Calculated properties

stannite Cu2MnSnSe4 (I-42m) by HSE06 => V/N 24 A^3/atom